Relaxed structures from a DFT study of these cases:
- a 2-atom W cluster on bare IrO2(110)
- a single W adatom on bare IrO2(110)
- a 3-atom W cluster on bare IrO2(110)
- a 4-atom W cluster on bare IrO2(110)
- a 5-atom W cluster on bare IrO2(110)
- a 6-atom W cluster on bare IrO2(110)

They can include metastable forms and reference structures, such as a clean host or a free molecule. Learned potentials proposed many of the starting structures, and made any amorphous part.

A slab (Ir36O72W6, net moment 1.9 μB), relaxed in r2SCAN+rVV10 with the first 36 atoms held:
114
Lattice="11.395 0 0 -4.3741 10.5221 0 0 0 27.2" pbc="T T F"
O 0 0 2
O 8.767 1.754 2
O 6.139 3.507 2
O 3.51 5.261 2
O 0.882 7.015 2
O -1.746 8.768 2
O 2.398 0.748 3.21
Ir 4.383 0.877 3.21
Ir 10.081 0.877 3.21
O 6.369 1.006 3.21
O -0.23 2.501 3.21
Ir 1.755 2.63 3.21
Ir 7.453 2.63 3.21
O 3.741 2.76 3.21
O 8.536 4.255 3.21
Ir -0.873 4.384 3.21
Ir 4.824 4.384 3.21
O 1.112 4.514 3.21
O 5.908 6.008 3.21
Ir 2.196 6.138 3.21
Ir 7.894 6.138 3.21
O -1.516 6.267 3.21
O 3.28 7.762 3.21
Ir -0.432 7.892 3.21
Ir 5.266 7.892 3.21
O 7.251 8.021 3.21
O 0.652 9.516 3.21
Ir -3.06 9.645 3.21
Ir 2.638 9.645 3.21
O 4.623 9.775 3.21
O 0 0 4.419
O 8.767 1.754 4.419
O 6.139 3.507 4.419
O 3.51 5.261 4.419
O 0.882 7.015 4.419
O -1.746 8.768 4.419
O 4.503 0.981 5.122
O 1.878 2.76 5.108
O -0.796 4.51 5.109
O 7.955 6.307 5.116
O 5.337 8.053 5.134
O 2.759 9.809 5.137
O 2.028 0.179 6.302
Ir 3.122 1.794 6.313
O -0.596 1.934 6.293
Ir 0.488 3.556 6.293
O 8.152 3.691 6.27
Ir -2.18 5.318 6.301
O 5.518 5.45 6.297
Ir 6.6 7.069 6.343
O 2.894 7.205 6.312
O 0.272 8.953 6.325
Ir 5.748 0.046 6.358
Ir 0.043 0.052 6.38
O 6.822 1.678 6.428
Ir 8.809 1.806 6.363
O 4.187 3.431 6.404
Ir 6.169 3.566 6.353
O 1.554 5.191 6.365
Ir 3.534 5.322 6.369
O -1.083 6.936 6.412
Ir 0.908 7.075 6.368
O 7.691 8.689 6.441
Ir -1.718 8.823 6.382
Ir 3.983 8.825 6.371
O 5.076 10.445 6.449
O 1.791 2.596 7.493
O -0.909 4.36 7.463
O 7.841 6.093 7.531
O 4.35 0.817 7.561
O 5.234 7.85 7.598
O 2.621 9.623 7.614
O 8.819 1.845 8.326
O 6.217 3.649 8.297
O 3.625 5.438 8.347
O 0.091 0.125 8.376
O 1.016 7.262 8.368
O -1.69 8.911 8.39
O 1.233 4.662 9.007
O -0.087 2.634 9.441
Ir -0.727 4.517 9.412
O -1.424 6.405 9.357
Ir 4.495 1.031 9.477
Ir 1.915 2.82 9.477
Ir 7.493 2.771 9.538
O 3.89 2.92 9.505
Ir 5.342 8.065 9.523
Ir 2.737 9.79 9.548
Ir 10.13 1.01 9.56
O 6.457 1.144 9.554
Ir 4.977 4.532 9.564
Ir 2.302 6.296 9.58
Ir 7.936 6.313 9.595
Ir -0.294 8.117 9.593
O 7.295 8.23 9.615
Ir -2.969 9.833 9.644
O 2.544 0.911 9.712
O 8.634 4.394 9.747
O 4.695 9.92 9.728
O 6.005 6.181 9.751
O 3.391 7.924 9.794
O 0.759 9.71 9.783
O 6.227 3.615 10.752
O 8.897 2.123 10.862
O 3.619 5.29 10.908
O 0.152 0.357 10.999
O 1.096 7.325 10.951
O -1.682 8.88 11.059
W -1.885 6.976 11.212
W 0.288 2.271 11.412
W 0.393 5.571 11.486
W 9.656 3.804 11.705
W 2.334 4.065 11.718
W 0.292 3.877 13.306

A slab (Ir36O72W6, net moment 3 μB), relaxed in r2SCAN+rVV10 with the first 36 atoms held:
114
Lattice="11.395 0 0 -4.3741 10.5221 0 0 0 27.2" pbc="T T F"
O 0 0 2
O 8.767 1.754 2
O 6.139 3.507 2
O 3.51 5.261 2
O 0.882 7.015 2
O -1.746 8.768 2
O 2.398 0.748 3.21
Ir 4.383 0.877 3.21
Ir 10.081 0.877 3.21
O 6.369 1.006 3.21
O -0.23 2.501 3.21
Ir 1.755 2.63 3.21
Ir 7.453 2.63 3.21
O 3.741 2.76 3.21
O 8.536 4.255 3.21
Ir -0.873 4.384 3.21
Ir 4.824 4.384 3.21
O 1.112 4.514 3.21
O 5.908 6.008 3.21
Ir 2.196 6.138 3.21
Ir 7.894 6.138 3.21
O -1.516 6.267 3.21
O 3.28 7.762 3.21
Ir -0.432 7.892 3.21
Ir 5.266 7.892 3.21
O 7.251 8.021 3.21
O 0.652 9.516 3.21
Ir -3.06 9.645 3.21
Ir 2.638 9.645 3.21
O 4.623 9.775 3.21
O 0 0 4.419
O 8.767 1.754 4.419
O 6.139 3.507 4.419
O 3.51 5.261 4.419
O 0.882 7.015 4.419
O -1.746 8.768 4.419
O 4.47 1.007 5.108
O 1.831 2.816 5.112
O -0.796 4.556 5.13
O 8.014 6.306 5.136
O 5.382 8.005 5.127
O 2.772 9.788 5.113
Ir 5.75 0.049 6.299
O 2.018 0.183 6.268
Ir 3.077 1.813 6.293
O -0.615 1.943 6.281
Ir 0.463 3.564 6.334
O 8.156 3.702 6.302
O 5.532 5.452 6.311
O 2.915 7.201 6.313
Ir 4.008 8.818 6.328
O 0.295 8.948 6.294
Ir 0.036 0.057 6.354
O 6.814 1.687 6.402
Ir 8.798 1.819 6.365
O 4.178 3.432 6.407
Ir 6.171 3.574 6.361
O 1.558 5.182 6.443
Ir -2.153 5.323 6.365
Ir 3.545 5.319 6.378
Ir 0.931 7.066 6.383
Ir 6.631 7.067 6.359
O 7.711 8.693 6.431
Ir -1.696 8.82 6.364
O 5.076 10.451 6.409
O -1.057 6.939 6.455
O 4.353 0.851 7.454
O 1.69 2.585 7.518
O 2.696 9.667 7.52
O -0.909 4.334 7.587
O 7.876 6.112 7.609
O 5.246 7.843 7.574
O 0.068 0.114 8.302
O 8.89 1.925 8.341
O -1.681 8.851 8.336
O 6.302 3.774 8.352
O 3.591 5.403 8.389
O 0.988 7.139 8.387
O 3.795 2.896 9.248
Ir 4.417 1.001 9.399
O 6.452 1.192 9.372
Ir -0.77 4.555 9.513
Ir 8.003 6.281 9.545
Ir 5.375 8.016 9.501
O 0.769 9.651 9.465
Ir -3.037 9.757 9.546
Ir 2.791 9.789 9.522
Ir 10.229 1.01 9.574
Ir 1.786 2.79 9.587
Ir 7.626 2.848 9.561
Ir 4.977 4.585 9.576
O 1.172 4.695 9.624
Ir 2.288 6.285 9.648
Ir -0.379 8.004 9.574
O 7.33 8.137 9.582
O 4.762 9.903 9.606
O 2.44 0.864 9.681
O -1.434 6.403 9.725
O 3.422 7.889 9.701
O -0.135 2.659 9.759
O 8.688 4.438 9.768
O 6.024 6.173 9.81
O 0.08 0.091 10.765
O 8.833 1.751 10.885
O -1.631 9.114 10.887
O 6.377 3.792 10.978
O 0.994 7.238 11.036
O 3.547 5.25 11.071
W 5.835 1.937 11.238
W 3.45 3.344 11.157
W 1.231 9.138 11.399
W 3.573 0.206 11.713
W 7.79 0.341 11.795
W 5.693 0.339 13.179

A slab (Ir36O72W6, net moment 2.8 μB), relaxed in r2SCAN+rVV10 with the first 36 atoms held:
114
Lattice="11.395 0 0 -4.3741 10.5221 0 0 0 27.2" pbc="T T F"
O 0 0 2
O 8.767 1.754 2
O 6.139 3.507 2
O 3.51 5.261 2
O 0.882 7.015 2
O -1.746 8.768 2
O 2.398 0.748 3.21
Ir 4.383 0.877 3.21
Ir 10.081 0.877 3.21
O 6.369 1.006 3.21
O -0.23 2.501 3.21
Ir 1.755 2.63 3.21
Ir 7.453 2.63 3.21
O 3.741 2.76 3.21
O 8.536 4.255 3.21
Ir -0.873 4.384 3.21
Ir 4.824 4.384 3.21
O 1.112 4.514 3.21
O 5.908 6.008 3.21
Ir 2.196 6.138 3.21
Ir 7.894 6.138 3.21
O -1.516 6.267 3.21
O 3.28 7.762 3.21
Ir -0.432 7.892 3.21
Ir 5.266 7.892 3.21
O 7.251 8.021 3.21
O 0.652 9.516 3.21
Ir -3.06 9.645 3.21
Ir 2.638 9.645 3.21
O 4.623 9.775 3.21
O 0 0 4.419
O 8.767 1.754 4.419
O 6.139 3.507 4.419
O 3.51 5.261 4.419
O 0.882 7.015 4.419
O -1.746 8.768 4.419
O 4.286 0.803 5.132
O 1.664 2.494 5.14
O -0.924 4.232 5.127
O 7.83 5.975 5.107
O 5.197 7.793 5.108
O 2.533 9.559 5.113
O 6.74 1.584 6.339
O 4.125 3.33 6.337
O 1.501 5.081 6.316
Ir 9.2 5.212 6.319
O -1.122 6.841 6.289
Ir 6.579 6.972 6.289
O 7.641 8.603 6.28
Ir 3.907 8.736 6.298
O 4.99 10.357 6.316
Ir 1.273 10.49 6.334
O 1.946 0.092 6.421
Ir 3.027 1.715 6.374
Ir 8.727 1.717 6.389
O -0.681 1.844 6.445
Ir 0.419 3.457 6.37
Ir 6.112 3.467 6.381
O 8.101 3.6 6.428
Ir 3.484 5.21 6.361
O 5.477 5.353 6.393
Ir 0.859 6.967 6.363
O 2.843 7.099 6.391
Ir -1.773 8.73 6.353
O 0.209 8.856 6.394
Ir 6.98 10.488 6.368
O 7.968 6.175 7.485
O 5.288 7.922 7.457
O 2.581 9.625 7.513
O 4.379 0.886 7.6
O 1.765 2.647 7.626
O -0.833 4.442 7.582
O 3.351 5.024 8.347
O 0.788 6.894 8.339
O -1.764 8.729 8.302
O 6.987 10.496 8.347
O 8.686 1.672 8.403
O 6.076 3.406 8.393
O 5.873 5.895 9.188
O 7.259 7.929 9.34
O 3.23 7.615 9.399
Ir 5.28 7.793 9.409
Ir 4.294 0.793 9.546
Ir -0.96 4.248 9.514
Ir 7.88 6.024 9.528
Ir -3.074 9.549 9.549
Ir 2.516 9.546 9.506
O 4.547 9.666 9.452
Ir 10.049 0.798 9.592
Ir 1.666 2.52 9.568
Ir 4.691 4.234 9.578
Ir 2.042 5.957 9.557
Ir -0.564 7.788 9.573
O 2.332 0.659 9.676
O 6.252 0.929 9.686
Ir 7.381 2.539 9.66
O 8.495 4.124 9.661
O 0.979 4.368 9.749
O -1.6 6.148 9.693
O -0.296 2.406 9.766
O 3.644 2.643 9.815
O 0.55 9.421 9.762
O -1.852 8.653 10.763
O 0.818 7.027 10.887
O 6.892 10.144 10.904
O 3.286 5.025 10.991
O 8.668 1.576 11.051
O 6.158 3.668 11.062
W 6.178 5.597 11.126
W 3.793 6.893 11.253
W 4.017 10.203 11.378
W 1.772 8.529 11.746
W 6.038 8.599 11.793
W 3.868 8.504 13.176

A slab (Ir36O72W6, net moment 0.2 μB), relaxed in r2SCAN+rVV10 with the first 36 atoms held:
114
Lattice="11.395 0 0 -4.3741 10.5221 0 0 0 27.2" pbc="T T F"
O 0 0 2
O 8.767 1.754 2
O 6.139 3.507 2
O 3.51 5.261 2
O 0.882 7.015 2
O -1.746 8.768 2
O 2.398 0.748 3.21
Ir 4.383 0.877 3.21
Ir 10.081 0.877 3.21
O 6.369 1.006 3.21
O -0.23 2.501 3.21
Ir 1.755 2.63 3.21
Ir 7.453 2.63 3.21
O 3.741 2.76 3.21
O 8.536 4.255 3.21
Ir -0.873 4.384 3.21
Ir 4.824 4.384 3.21
O 1.112 4.514 3.21
O 5.908 6.008 3.21
Ir 2.196 6.138 3.21
Ir 7.894 6.138 3.21
O -1.516 6.267 3.21
O 3.28 7.762 3.21
Ir -0.432 7.892 3.21
Ir 5.266 7.892 3.21
O 7.251 8.021 3.21
O 0.652 9.516 3.21
Ir -3.06 9.645 3.21
Ir 2.638 9.645 3.21
O 4.623 9.775 3.21
O 0 0 4.419
O 8.767 1.754 4.419
O 6.139 3.507 4.419
O 3.51 5.261 4.419
O 0.882 7.015 4.419
O -1.746 8.768 4.419
O 4.469 0.942 5.122
O 1.842 2.713 5.114
O -0.828 4.461 5.118
O 7.931 6.253 5.123
O 5.306 7.994 5.131
O 2.738 9.785 5.132
O 2.01 0.158 6.322
Ir 3.103 1.772 6.318
O -0.617 1.913 6.329
Ir 0.472 3.534 6.309
O 8.14 3.67 6.318
Ir -2.185 5.298 6.319
O 5.514 5.426 6.314
Ir 6.588 7.051 6.345
O 2.885 7.179 6.315
O 0.258 8.928 6.33
Ir 0.025 0.03 6.38
Ir 5.728 0.022 6.352
O 6.8 1.654 6.407
Ir 8.785 1.78 6.363
O 4.176 3.402 6.385
Ir 6.156 3.541 6.362
O 1.546 5.163 6.355
Ir 3.532 5.293 6.356
O -1.091 6.916 6.399
Ir 0.901 7.051 6.358
O 7.675 8.671 6.41
Ir -1.734 8.801 6.38
Ir 3.966 8.803 6.36
O 5.06 10.42 6.421
O 1.79 2.591 7.512
O -0.896 4.368 7.489
O 4.356 0.821 7.561
O 7.88 6.172 7.557
O 5.216 7.839 7.586
O 2.61 9.606 7.6
O 8.738 1.724 8.321
O 6.183 3.606 8.323
O 3.584 5.345 8.311
O 0.977 7.175 8.318
O 0.061 0.06 8.367
O -1.727 8.859 8.374
O 1.212 4.6 9.151
Ir 4.453 0.933 9.493
Ir 10.102 0.94 9.547
O -0.125 2.583 9.485
Ir 1.885 2.734 9.511
Ir 7.466 2.69 9.535
Ir -0.741 4.495 9.458
Ir 2.264 6.212 9.519
Ir 5.286 8.01 9.517
Ir 2.687 9.729 9.547
O 3.859 2.809 9.598
O 8.632 4.301 9.595
Ir 4.874 4.469 9.555
Ir 7.88 6.226 9.586
O -1.498 6.369 9.63
Ir -0.36 8.001 9.561
Ir -3.01 9.737 9.645
O 2.498 0.814 9.69
O 6.402 1.075 9.656
O 5.892 6.129 9.665
O 3.326 7.854 9.733
O 7.243 8.137 9.661
O 0.715 9.601 9.707
O 4.652 9.861 9.733
O 8.9 2.02 10.845
O 0.82 6.874 10.836
O 6.364 3.842 10.869
O 3.357 5.087 10.851
O -1.823 8.586 10.949
O 0.19 0.41 10.968
W 0.274 2.33 11.45
W 9.375 3.833 11.586
W -2.006 6.733 11.642
W 0.189 5.267 11.779
W 2.22 3.809 11.897
W 7.387 5.26 11.915

A slab (Ir36O72W6, net moment 1 μB), relaxed in r2SCAN+rVV10 with the first 36 atoms held:
114
Lattice="11.395 0 0 -4.3741 10.5221 0 0 0 27.2" pbc="T T F"
O 0 0 2
O 8.767 1.754 2
O 6.139 3.507 2
O 3.51 5.261 2
O 0.882 7.015 2
O -1.746 8.768 2
O 2.398 0.748 3.21
Ir 4.383 0.877 3.21
Ir 10.081 0.877 3.21
O 6.369 1.006 3.21
O -0.23 2.501 3.21
Ir 1.755 2.63 3.21
Ir 7.453 2.63 3.21
O 3.741 2.76 3.21
O 8.536 4.255 3.21
Ir -0.873 4.384 3.21
Ir 4.824 4.384 3.21
O 1.112 4.514 3.21
O 5.908 6.008 3.21
Ir 2.196 6.138 3.21
Ir 7.894 6.138 3.21
O -1.516 6.267 3.21
O 3.28 7.762 3.21
Ir -0.432 7.892 3.21
Ir 5.266 7.892 3.21
O 7.251 8.021 3.21
O 0.652 9.516 3.21
Ir -3.06 9.645 3.21
Ir 2.638 9.645 3.21
O 4.623 9.775 3.21
O 0 0 4.419
O 8.767 1.754 4.419
O 6.139 3.507 4.419
O 3.51 5.261 4.419
O 0.882 7.015 4.419
O -1.746 8.768 4.419
O 4.461 0.989 5.104
O 1.806 2.776 5.108
O -0.85 4.501 5.126
O 7.995 6.305 5.144
O 5.377 7.983 5.139
O 2.76 9.743 5.115
Ir 5.744 0.023 6.293
O 2.011 0.169 6.31
Ir 3.081 1.805 6.286
O -0.615 1.92 6.316
O 4.182 3.417 6.349
Ir 0.442 3.557 6.319
O 8.155 3.669 6.332
O 5.529 5.422 6.321
O 2.9 7.176 6.311
Ir 3.997 8.784 6.344
O 0.273 8.931 6.303
Ir 0.03 0.035 6.378
O 6.819 1.651 6.371
Ir 8.806 1.778 6.38
Ir 6.176 3.541 6.357
O 1.542 5.17 6.39
Ir -2.179 5.305 6.368
Ir 3.539 5.296 6.361
O -1.077 6.918 6.413
Ir 0.912 7.049 6.363
Ir 6.607 7.044 6.389
O 7.686 8.673 6.44
Ir -1.721 8.796 6.361
O 5.073 10.412 6.418
O 4.369 0.848 7.439
O 1.706 2.658 7.5
O 2.659 9.607 7.526
O -0.904 4.349 7.578
O 7.887 6.117 7.637
O 5.195 7.789 7.627
O 6.296 3.7 8.311
O 3.586 5.382 8.32
O 0.963 7.088 8.339
O -1.759 8.696 8.325
O 0.065 0.079 8.373
O 8.889 1.819 8.378
O 3.813 2.885 9.092
O 6.442 1.115 9.163
O 2.453 0.849 9.334
Ir 4.461 1.04 9.374
O 0.717 9.624 9.436
Ir 1.841 2.769 9.494
Ir -0.822 4.454 9.511
Ir 4.894 4.479 9.513
Ir -2.997 9.666 9.545
Ir 2.762 9.77 9.521
Ir 10.182 0.96 9.65
Ir 7.534 2.706 9.551
O 1.143 4.61 9.59
Ir 2.265 6.188 9.578
Ir 7.969 6.199 9.593
Ir -0.367 7.919 9.556
Ir 5.384 7.965 9.587
O 4.763 9.84 9.62
O -0.167 2.604 9.692
O -1.445 6.31 9.739
O 8.621 4.317 9.774
O 5.984 6.09 9.788
O 7.338 8.067 9.796
O 3.369 7.84 9.883
O 6.048 3.382 10.821
O 3.424 5.01 10.886
O 1.093 7.256 10.875
O 0.437 0.352 11.001
O 8.598 1.552 10.952
O -1.564 8.964 10.986
W 2.279 1.024 11.301
W 0.198 9.837 11.354
W 5.01 2.041 11.713
W 2.359 8.663 11.749
W 7.107 0.551 11.819
W 2.843 3.387 11.875

A slab (Ir36O72W6, net moment 1.8 μB), relaxed in r2SCAN+rVV10 with the first 36 atoms held:
114
Lattice="11.395 0 0 -4.3741 10.5221 0 0 0 27.2" pbc="T T F"
O 0 0 2
O 8.767 1.754 2
O 6.139 3.507 2
O 3.51 5.261 2
O 0.882 7.015 2
O -1.746 8.768 2
O 2.398 0.748 3.21
Ir 4.383 0.877 3.21
Ir 10.081 0.877 3.21
O 6.369 1.006 3.21
O -0.23 2.501 3.21
Ir 1.755 2.63 3.21
Ir 7.453 2.63 3.21
O 3.741 2.76 3.21
O 8.536 4.255 3.21
Ir -0.873 4.384 3.21
Ir 4.824 4.384 3.21
O 1.112 4.514 3.21
O 5.908 6.008 3.21
Ir 2.196 6.138 3.21
Ir 7.894 6.138 3.21
O -1.516 6.267 3.21
O 3.28 7.762 3.21
Ir -0.432 7.892 3.21
Ir 5.266 7.892 3.21
O 7.251 8.021 3.21
O 0.652 9.516 3.21
Ir -3.06 9.645 3.21
Ir 2.638 9.645 3.21
O 4.623 9.775 3.21
O 0 0 4.419
O 8.767 1.754 4.419
O 6.139 3.507 4.419
O 3.51 5.261 4.419
O 0.882 7.015 4.419
O -1.746 8.768 4.419
O 4.511 0.991 5.122
O 1.894 2.784 5.105
O -0.792 4.515 5.109
O 7.963 6.321 5.115
O 5.348 8.069 5.134
O 2.776 9.832 5.136
O 2.028 0.179 6.302
Ir 3.123 1.794 6.31
O -0.593 1.934 6.285
Ir 0.489 3.556 6.292
O 8.153 3.691 6.274
Ir -2.18 5.317 6.3
O 5.519 5.449 6.289
Ir 6.599 7.068 6.344
O 2.894 7.207 6.311
O 0.273 8.951 6.318
Ir 5.747 0.045 6.358
Ir 0.043 0.051 6.38
O 6.822 1.676 6.428
Ir 8.811 1.806 6.362
O 4.188 3.429 6.41
Ir 6.17 3.563 6.353
O 1.554 5.189 6.364
Ir 3.535 5.322 6.368
O -1.083 6.933 6.42
Ir 0.908 7.073 6.367
O 7.691 8.687 6.436
Ir -1.718 8.822 6.383
Ir 3.983 8.826 6.371
O 5.077 10.445 6.455
O 1.791 2.592 7.49
O -0.915 4.349 7.464
O 7.839 6.087 7.532
O 4.33 0.789 7.562
O 5.225 7.837 7.6
O 2.612 9.613 7.616
O 8.824 1.847 8.326
O 6.221 3.648 8.294
O 3.628 5.438 8.346
O 0.094 0.126 8.374
O 1.017 7.259 8.367
O -1.691 8.906 8.389
O 1.235 4.662 9.005
O -0.085 2.634 9.435
Ir -0.723 4.518 9.413
O -1.423 6.405 9.356
Ir 4.5 1.03 9.475
O 6.458 1.144 9.548
Ir 1.917 2.817 9.472
Ir 7.496 2.77 9.538
O 3.892 2.919 9.49
Ir 5.344 8.066 9.524
Ir 2.741 9.79 9.548
Ir 10.133 1.009 9.559
Ir 4.979 4.53 9.562
Ir 2.304 6.297 9.58
Ir 7.937 6.314 9.591
Ir -0.291 8.118 9.592
O 7.297 8.232 9.613
Ir -2.966 9.832 9.642
O 2.548 0.909 9.704
O 4.698 9.92 9.728
O 8.636 4.393 9.75
O 6.007 6.18 9.751
O 3.393 7.926 9.791
O 0.762 9.711 9.786
O 6.23 3.616 10.75
O 8.898 2.116 10.869
O 3.629 5.299 10.912
O 0.156 0.357 11.001
O 1.098 7.324 10.95
O -1.678 8.882 11.06
W -1.887 6.976 11.21
W 0.295 2.272 11.406
W 0.393 5.57 11.484
W 9.656 3.8 11.703
W 2.339 4.075 11.709
W 0.294 3.876 13.306

A slab (Ir36O72W6, net moment 3.4 μB), relaxed in r2SCAN+rVV10 with the first 36 atoms held:
114
Lattice="11.395 0 0 -4.3741 10.5221 0 0 0 27.2" pbc="T T F"
O 0 0 2
O 8.767 1.754 2
O 6.139 3.507 2
O 3.51 5.261 2
O 0.882 7.015 2
O -1.746 8.768 2
O 2.398 0.748 3.21
Ir 4.383 0.877 3.21
Ir 10.081 0.877 3.21
O 6.369 1.006 3.21
O -0.23 2.501 3.21
Ir 1.755 2.63 3.21
Ir 7.453 2.63 3.21
O 3.741 2.76 3.21
O 8.536 4.255 3.21
Ir -0.873 4.384 3.21
Ir 4.824 4.384 3.21
O 1.112 4.514 3.21
O 5.908 6.008 3.21
Ir 2.196 6.138 3.21
Ir 7.894 6.138 3.21
O -1.516 6.267 3.21
O 3.28 7.762 3.21
Ir -0.432 7.892 3.21
Ir 5.266 7.892 3.21
O 7.251 8.021 3.21
O 0.652 9.516 3.21
Ir -3.06 9.645 3.21
Ir 2.638 9.645 3.21
O 4.623 9.775 3.21
O 0 0 4.419
O 8.767 1.754 4.419
O 6.139 3.507 4.419
O 3.51 5.261 4.419
O 0.882 7.015 4.419
O -1.746 8.768 4.419
O 4.514 1.048 5.125
O 1.888 2.826 5.118
O -0.75 4.58 5.123
O 8.029 6.349 5.12
O 5.379 8.071 5.128
O 2.762 9.82 5.131
O 2.056 0.229 6.192
O -0.578 1.979 6.229
O 5.573 5.485 6.227
O 0.335 8.987 6.237
Ir 3.138 1.842 6.32
Ir 0.497 3.594 6.325
O 8.196 3.729 6.252
Ir -2.13 5.348 6.33
Ir 6.636 7.112 6.333
O 2.947 7.244 6.276
Ir -1.661 8.858 6.318
Ir 0.072 0.099 6.352
Ir 5.777 0.083 6.351
Ir 8.84 1.845 6.369
O 4.23 3.466 6.435
Ir 6.22 3.603 6.371
Ir 3.593 5.351 6.351
Ir 0.971 7.107 6.404
O 7.737 8.734 6.427
Ir 4.013 8.867 6.36
O 5.103 10.484 6.449
O 6.853 1.714 6.461
O 1.602 5.214 6.463
O -1.031 6.976 6.452
O 4.393 0.88 7.533
O 1.729 2.607 7.517
O -0.889 4.365 7.546
O 7.864 6.11 7.528
O 5.269 7.915 7.564
O 2.684 9.693 7.594
O -1.383 9.253 8.172
O 0.219 0.345 8.305
O 3.855 5.694 8.275
O 9 2.033 8.367
O 6.425 3.867 8.358
O 1.206 7.448 8.442
O 7.428 8.242 9.126
O 3.816 3.076 9.164
O 1.277 4.785 9.237
O -1.355 6.559 9.237
O 6.521 1.271 9.363
Ir -2.725 9.892 9.412
O 4.8 9.977 9.452
Ir 10.273 1.057 9.581
Ir 4.467 1.201 9.572
Ir 1.831 2.886 9.555
Ir 7.704 2.926 9.566
Ir -0.709 4.67 9.609
Ir 4.952 4.738 9.575
Ir 2.49 6.384 9.639
Ir 8.059 6.362 9.552
Ir -0.32 8.295 9.593
Ir 5.449 8.129 9.656
O 2.542 1.02 9.819
O -0.112 2.737 9.837
Ir 2.825 9.913 9.791
O 8.741 4.529 9.883
O 6.081 6.255 9.877
O 0.777 9.842 9.928
O 3.533 8.001 10.084
O -4.214 10.402 10.842
O 8.878 1.759 10.921
O 6.425 3.89 10.978
W 7.542 8.508 11.085
W 6.005 2.056 11.218
W 3.605 3.514 11.171
W 1.208 5.166 11.235
W -1.336 6.884 11.215
W 7.797 0.498 11.827
O 2.516 4.377 12.438
O 0.045 6.179 12.352
O -2.641 7.764 12.357

A slab (Ir36O72W6, net moment 1.5 μB), relaxed in RPBE with the first 36 atoms held:
114
Lattice="11.395 0 0 -4.3741 10.5221 0 0 0 27.2" pbc="T T F"
O 0 0 2
O 8.767 1.754 2
O 6.139 3.507 2
O 3.51 5.261 2
O 0.882 7.015 2
O -1.746 8.768 2
O 2.398 0.748 3.21
Ir 4.383 0.877 3.21
Ir 10.081 0.877 3.21
O 6.369 1.006 3.21
O -0.23 2.501 3.21
Ir 1.755 2.63 3.21
Ir 7.453 2.63 3.21
O 3.741 2.76 3.21
O 8.536 4.255 3.21
Ir -0.873 4.384 3.21
Ir 4.824 4.384 3.21
O 1.112 4.514 3.21
O 5.908 6.008 3.21
Ir 2.196 6.138 3.21
Ir 7.894 6.138 3.21
O -1.516 6.267 3.21
O 3.28 7.762 3.21
Ir -0.432 7.892 3.21
Ir 5.266 7.892 3.21
O 7.251 8.021 3.21
O 0.652 9.516 3.21
Ir -3.06 9.645 3.21
Ir 2.638 9.645 3.21
O 4.623 9.775 3.21
O 0 0 4.419
O 8.767 1.754 4.419
O 6.139 3.507 4.419
O 3.51 5.261 4.419
O 0.882 7.015 4.419
O -1.746 8.768 4.419
O 4.499 1.002 5.171
O 1.886 2.796 5.168
O -0.756 4.576 5.18
O 8 6.343 5.184
O 5.363 8.061 5.187
O 2.762 9.82 5.183
Ir 0.032 0.044 6.445
Ir 5.737 0.034 6.433
O 2.018 0.176 6.371
Ir 3.108 1.786 6.405
Ir 8.794 1.793 6.428
O -0.608 1.931 6.377
Ir 0.477 3.548 6.405
Ir 6.166 3.553 6.423
O 8.153 3.687 6.364
Ir -2.176 5.311 6.417
Ir 3.54 5.306 6.418
O 5.528 5.442 6.361
Ir 0.908 7.064 6.427
Ir 6.601 7.063 6.438
O 2.897 7.196 6.361
Ir -1.725 8.815 6.448
Ir 3.975 8.816 6.444
O 0.267 8.945 6.378
O 6.808 1.664 6.492
O 4.184 3.415 6.472
O 1.554 5.177 6.455
O -1.083 6.931 6.501
O 7.684 8.685 6.509
O 5.066 10.432 6.51
O 1.791 2.586 7.65
O -0.904 4.359 7.635
O 4.361 0.82 7.68
O 7.876 6.171 7.704
O 5.209 7.842 7.708
O 2.608 9.607 7.721
O 8.75 1.741 8.447
O 6.199 3.62 8.439
O 3.599 5.367 8.427
O 0.982 7.189 8.445
O 0.064 0.074 8.494
O -1.714 8.877 8.503
O 1.218 4.606 9.316
Ir 4.463 0.939 9.67
Ir 10.106 0.949 9.725
O -0.12 2.588 9.703
Ir 1.894 2.739 9.695
Ir 7.472 2.702 9.707
Ir -0.738 4.507 9.651
Ir 4.882 4.479 9.713
Ir 2.271 6.22 9.688
Ir -0.355 8.013 9.74
Ir 5.284 8.023 9.699
Ir 2.692 9.738 9.741
O 3.873 2.818 9.769
O 8.631 4.312 9.802
Ir 7.879 6.236 9.787
O -1.493 6.383 9.831
Ir -3.005 9.746 9.815
O 2.509 0.817 9.896
O 6.412 1.088 9.851
O 5.886 6.141 9.852
O 3.325 7.86 9.94
O 7.242 8.153 9.857
O 0.721 9.609 9.919
O 4.656 9.873 9.932
O 8.89 2.018 11.059
O 6.353 3.844 11.081
O 3.381 5.106 11.056
O 0.836 6.89 11.05
O 0.185 0.397 11.192
O -1.815 8.61 11.165
W 0.291 2.33 11.696
W 9.388 3.839 11.84
W -2.03 6.746 11.887
W 0.205 5.268 12.02
W 2.237 3.818 12.144
W 7.383 5.259 12.185
